Simulation summary

formula	system	theory	remark	¹¹⁵In isotropic hyperfine coupling constant [MHz]	smallest-magnitude principal value of the ¹¹⁵In hyperfine tensor [MHz]	¹¹⁵In hyperfine coupling tensor principal component (intermediate in magnitude) [MHz]	largest-magnitude eigenvalue of the In-115 hyperfine matrix [MHz]
amorphous phase of InGaZnO4 (3 K/ps quench)	In atom (neighbours O at 2.06, 2.11, 2.13, 2.20, 2.26 and 2.39 Å; nearest metal In at 3.07 Å; 5.12 Å from the defect) at an O vacancy (charge +1; the missing O was bonded to 1 In, 1 Ga and 2 Zn; nearest metals Ga at 1.8 Å, Zn at 2.1 Å, Zn at 2.5 Å, In at 2.6 Å and Ga at 3.5 Å)	r2SCAN	not checked against measurements; a learned potential made the glass; it may ionize in a larger cell; this method's Ga and In couplings were 30 to 70% too small in two measured radicals; the isotropic part lacks core polarization; this form is never the stable one in HSE06	98.0	96.0	96.0	102
amorphous ternary oxide containing indium and gallium in a mole ratio of 1 to 5	In atom (neighbours O at 2.09, 2.10, 2.15, 2.23 and 2.47 Å; nearest metal Ga at 3.27 Å; 4.6 Å from the defect) at an O vacancy (charge +1; the missing O was bonded to 4 Ga; nearest metals Ga at 1.9 Å, Ga at 2.1 Å, Ga at 2.4 Å, Ga at 2.4 Å and Ga at 3.2 Å)	HSE06 on r2SCAN geometries	not checked against measurements; a learned potential made the glass; this method's Ga and In couplings were 30 to 70% too small in two measured radicals; the isotropic part lacks core polarization; this form is never the stable one in HSE06	90.0	88.0	88.0	95.0
amorphous InGaZnO_x (In/Ga/Zn molar ratio 4/2/3)	In atom (neighbours O at 2.06, 2.14, 2.20 and 2.21 Å; nearest metal Ga at 2.97 Å; 1.89 Å from the defect) with the most spin in its sphere at an O vacancy (charge +1; the missing O was bonded to 1 In and 2 Ga; nearest metals Ga at 1.8 Å, In at 1.9 Å, Ga at 2.9 Å, In at 3.0 Å and Zn at 3.3 Å)	HSE06 on r2SCAN geometries	not checked against measurements; a learned potential made the glass; this method's Ga and In couplings were 30 to 70% too small in two measured radicals; the isotropic part lacks core polarization; this form is never the stable one in HSE06	2969	2886	2889	3131
amorphous InGaZnO_x (In/Ga/Zn molar ratio 10/1/1)	In atom (neighbours O at 2.04, 2.05 and 2.09 Å; nearest metal Ga at 3.31 Å; 1.66 Å from the defect) with the most spin in its sphere at an O vacancy (charge +1; the missing O was bonded to 3 In; nearest metals In at 1.7 Å, In at 2.2 Å, In at 2.3 Å, In at 3.2 Å and In at 3.6 Å)	HSE06 on r2SCAN geometries	not checked against measurements; a learned potential made the glass; this method's Ga and In couplings were 30 to 70% too small in two measured radicals; the isotropic part lacks core polarization; this form is never the stable one in HSE06	3597	3489	3492	3809
amorphous InGaZnO_x (In/Ga/Zn molar ratio 1/1/2)	In atom (neighbours O at 2.05, 2.12, 2.16, 2.24, 2.25 and 2.33 Å; nearest metal Zn at 3.01 Å; 4.72 Å from the defect) at an O vacancy holding two H (charge +1; as H2; the missing O was bonded to 2 In and 2 Zn; nearest metals In at 2.1 Å, Zn at 2.3 Å, In at 2.6 Å, Zn at 3.0 Å and Ga at 3.4 Å)	HSE06 on r2SCAN geometries	not checked against measurements; a learned potential made the glass; it may ionize in a larger cell; this method's Ga and In couplings were 30 to 70% too small in two measured radicals; the isotropic part lacks core polarization; this form is never the stable one in HSE06	163	160	161	169
amorphous In-Ga-Zn oxide (In:Ga:Zn = 2:1:1)	In atom (neighbours O at 2.06, 2.07, 2.08, 2.13 and 2.50 Å; nearest metal Ga at 3.11 Å; 2.34 Å from the defect) at an O vacancy (charge +1; the missing O was bonded to 3 In and 1 Zn; nearest metals In at 2.0 Å, Zn at 2.1 Å, In at 2.3 Å, In at 2.3 Å and In at 3.7 Å)	r2SCAN	not checked against measurements; a learned potential made the glass; it may ionize in a larger cell; this method's Ga and In couplings were 30 to 70% too small in two measured radicals; the isotropic part lacks core polarization; this form is never the stable one in HSE06	302	293	294	320
amorphous InGaZnO_x (In/Ga/Zn molar ratio 1/2/1)	In atom (neighbours O at 2.10, 2.11, 2.14, 2.19 and 2.21 Å; nearest metal Ga at 3.02 Å; 6.35 Å from the defect) at interstitial H (charge 0; as H on metal; nearest metals Zn at 1.7 Å, Zn at 2.6 Å, Ga at 2.9 Å, Ga at 3.2 Å and Zn at 3.3 Å)	LAK on r2SCAN geometries	a learned potential made the glass; the structure isn't a minimum in HSE06; the isotropic part lacks core polarization; this form is never the stable one in HSE06	14.5	13.4	13.7	16.5
amorphous In-Ga-Zn oxide (In:Ga:Zn = 2:1:3)	In atom (neighbours O at 2.11, 2.12, 2.13, 2.13, 2.33 and 2.35 Å; nearest metal Ga at 3.06 Å; 3.94 Å from the defect) at interstitial H (charge 0; as H on metal; nearest metals Zn at 1.6 Å, Zn at 1.7 Å, Zn at 1.9 Å, Zn at 3.2 Å and Zn at 3.2 Å)	LAK on r2SCAN geometries	a learned potential made the glass; the structure isn't a minimum in HSE06; the isotropic part lacks core polarization; this form is never the stable one in HSE06	-73.0	-66.0	-76.0	-78.0
amorphous InGaZnO_x (In/Ga/Zn molar ratio 3/2/1)	In atom (neighbours O at 2.11, 2.13, 2.15, 2.21, 2.22 and 2.37 Å; nearest metal Ga at 3.05 Å; 4.21 Å from the defect) at interstitial H (charge 0; as H on metal; nearest metals Zn at 1.7 Å, Ga at 2.5 Å, In at 2.8 Å, Ga at 2.9 Å and In at 2.9 Å)	LAK on r2SCAN geometries	a learned potential made the glass; the isotropic part lacks core polarization; this form is never the stable one in HSE06	-57.1	-55.3	-57.6	-58.3
amorphous In-Ga-Zn oxide (In:Ga:Zn = 4:1:1)	In atom (neighbours O at 2.08, 2.11, 2.17, 2.23, 2.39 and 2.54 Å; nearest metal In at 3.22 Å; 6.06 Å from the defect) at an O vacancy (charge +1; the missing O was bonded to 3 In and 2 Zn; nearest metals In at 2.4 Å, Zn at 2.4 Å, In at 2.5 Å, Zn at 2.5 Å and In at 2.6 Å)	r2SCAN	not checked against measurements; a learned potential made the glass; it may ionize in a larger cell; this method's Ga and In couplings were 30 to 70% too small in two measured radicals; the isotropic part lacks core polarization; this form is never the stable one in HSE06	119	118	118	122
amorphous In-Ga-Zn oxide (In:Ga:Zn = 1:3:2)	In atom (neighbours O at 2.08, 2.13, 2.18, 2.20 and 2.22 Å; nearest metal Zn at 3.04 Å; 3.1 Å from the defect) at interstitial H (charge 0; as H on metal; nearest metals In at 2.2 Å, Ga at 2.7 Å, Ga at 2.9 Å, Zn at 3.0 Å and Zn at 3.0 Å)	r2SCAN	a learned potential made the glass; this method's Ga and In couplings were 30 to 70% too small in two measured radicals; the isotropic part lacks core polarization; this form is never the stable one in HSE06	-22.9	-22.5	-22.8	-23.5
amorphous ternary oxide containing indium and gallium in a mole ratio of 3 to 1	In atom (neighbours O at 2.10, 2.15, 2.15 and 2.21 Å; nearest metal In at 2.90 Å; 4.79 Å from the defect) with the most spin in its sphere at an O vacancy holding one H (charge 0; as H on metal; the missing O was bonded to 2 In and 2 Ga; nearest metals Ga at 2.0 Å, In at 2.3 Å, Ga at 2.4 Å, In at 2.4 Å and Ga at 3.4 Å)	LAK on r2SCAN geometries	not checked against measurements; a learned potential made the glass; it may ionize in a larger cell; the isotropic part lacks core polarization; this form is never the stable one in HSE06	3880	3776	3778	4086
amorphous In-Zn oxide (In:Zn = 1:2)	In atom (neighbours O at 2.11, 2.13, 2.13, 2.19, 2.19 and 2.52 Å; nearest metal Zn at 3.09 Å; 3.36 Å from the defect) at interstitial H (charge 0; as H on metal; nearest metals Zn at 1.7 Å, In at 2.4 Å, Zn at 2.8 Å, In at 2.9 Å and Zn at 3.1 Å)	HSE06 on r2SCAN geometries	a learned potential made the glass; the structure isn't a minimum in HSE06; this method's Ga and In couplings were 30 to 70% too small in two measured radicals; the isotropic part lacks core polarization; this form is never the stable one in HSE06	-34.7	-33.8	-34.5	-35.8
amorphous ternary oxide containing indium and gallium in a mole ratio of 1 to 2	In atom (neighbours O at 2.09, 2.14, 2.18, 2.28 and 2.42 Å; nearest metal In at 3.13 Å; 2.01 Å from the defect) at an O vacancy (charge +1; the missing O was bonded to 2 In and 1 Ga; nearest metals Ga at 1.7 Å, In at 2.0 Å, In at 2.3 Å, Ga at 3.4 Å and Ga at 3.4 Å)	LAK on r2SCAN geometries	not checked against measurements; a learned potential made the glass; the isotropic part lacks core polarization; this form is never the stable one in HSE06	1172	1133	1135	1248
amorphous InGaZnO_x (In/Ga/Zn molar ratio 3/1/1)	In atom (neighbours O at 2.08, 2.08, 2.11, 2.28, 2.37 and 2.60 Å; nearest metal Zn at 3.09 Å; 4.84 Å from the defect) at an O vacancy (charge +1; the missing O was bonded to 2 In and 1 Ga; nearest metals Ga at 1.8 Å, In at 2.0 Å, In at 2.9 Å, In at 3.3 Å and Zn at 3.3 Å)	LAK on r2SCAN geometries	not checked against measurements; a learned potential made the glass; the isotropic part lacks core polarization; this form is never the stable one in HSE06	120	118	118	123
amorphous In-Zn oxide (In:Zn = 1:1)	In atom (neighbours O at 2.06, 2.15, 2.18, 2.23 and 2.26 Å; nearest metal Zn at 3.03 Å; 2.23 Å from the defect) at an O vacancy (charge +1; the missing O was bonded to 2 In and 1 Zn; nearest metals In at 2.0 Å, Zn at 2.1 Å, In at 2.2 Å, In at 3.1 Å and In at 3.3 Å)	HSE06 on r2SCAN geometries	not checked against measurements; a learned potential made the glass; it may ionize in a larger cell; this method's Ga and In couplings were 30 to 70% too small in two measured radicals; the isotropic part lacks core polarization; this form is never the stable one in HSE06	203	191	193	224
amorphous In-Ga-Zn oxide (In:Ga:Zn = 3:1:2)	In atom (neighbours O at 2.07, 2.13, 2.17, 2.17, 2.46 and 2.61 Å; nearest metal In at 3.27 Å; 4.53 Å from the defect) at interstitial H (charge 0; as H on metal; nearest metals Zn at 1.7 Å, Zn at 1.8 Å, Zn at 3.0 Å, In at 3.6 Å and In at 3.7 Å)	LAK on r2SCAN geometries	a learned potential made the glass; the structure isn't a minimum in HSE06; the isotropic part lacks core polarization; this form is never the stable one in HSE06	-48.0	-46.8	-48.0	-49.2
amorphous InGaZnO_x (In/Ga/Zn molar ratio 2/1/2)	In atom (neighbours O at 2.11, 2.11, 2.19, 2.21, 2.23 and 2.59 Å; nearest metal Zn at 2.94 Å; 4.19 Å from the defect) at an O vacancy (charge +1; the missing O was bonded to 2 In and 1 Ga; nearest metals In at 1.7 Å, In at 2.1 Å, Ga at 2.1 Å, Ga at 3.2 Å and Zn at 3.4 Å)	r2SCAN	not checked against measurements; a learned potential made the glass; it may ionize in a larger cell; this method's Ga and In couplings were 30 to 70% too small in two measured radicals; the isotropic part lacks core polarization; this form is never the stable one in HSE06	47.8	47.1	47.4	48.8
amorphous In-Ga oxide (In:Ga = 1:1)	In atom (neighbours O at 2.04, 2.08, 2.09, 2.22 and 2.29 Å; nearest metal Ga at 3.24 Å; 5.14 Å from the defect) at an O vacancy (charge +1; the missing O was bonded to 3 Ga; nearest metals Ga at 2.0 Å, Ga at 2.0 Å, Ga at 2.4 Å, In at 3.4 Å and Ga at 3.7 Å)	HSE06 on r2SCAN geometries	not checked against measurements; a learned potential made the glass; it may ionize in a larger cell; this method's Ga and In couplings were 30 to 70% too small in two measured radicals; the isotropic part lacks core polarization; this form is never the stable one in HSE06	293	289	289	302
amorphous ternary oxide containing indium and gallium in a mole ratio of 2 to 1	In atom (neighbours O at 2.06, 2.08, 2.11, 2.15 and 2.44 Å; nearest metal In at 3.26 Å; 5.48 Å from the defect) at an O vacancy holding one H (charge 0; as H on metal; the missing O was bonded to 2 In and 1 Ga; nearest metals Ga at 1.9 Å, In at 2.2 Å, In at 2.3 Å, In at 3.4 Å and In at 3.5 Å)	r2SCAN	not checked against measurements; a learned potential made the glass; this method's Ga and In couplings were 30 to 70% too small in two measured radicals; the isotropic part lacks core polarization; this form is never the stable one in HSE06	74.9	73.4	74.0	77.4